| compound | symmetry | method | screening parameter μ [Å⁻¹] |
|---|---|---|---|
| CdMgCa2S4 | P4/mmm, #123 | a fit to the RPA's screening (on r2SCAN's bands) | 1.28 |
| Sr2Si2H7 | P-3, #147 | a fit to the RPA's screening (on r2SCAN's bands) | 1.14 |
| Ba4Hf4O13 | Immm, #71 | a fit to the RPA's screening (on r2SCAN's bands) | 1.43 |
| PtNa2Se2 | Cmc21, #36 | a fit to the RPA's screening (on r2SCAN's bands) | 1.17 |
| GaIn3O6 | Ia-3, #206 | a fit to the RPA's screening (on r2SCAN's bands) | 1.41 |
| AlGaTe2 | P-6m2, #187 | a fit to the RPA's screening (on r2SCAN's bands) | 1.14 |
| Yb2LuNbO6 | P21/c | a fit to the RPA's screening (on r2SCAN's bands) | 1.38 |
| SrCa2Cd2As2Se2 | R-3m | a fit to the RPA's screening (on r2SCAN's bands) | 1.21 |